MnGe (space group No. 194), ISPIN = 1 | DFT (r2SCAN) | formation energy: 0.30 eV per atom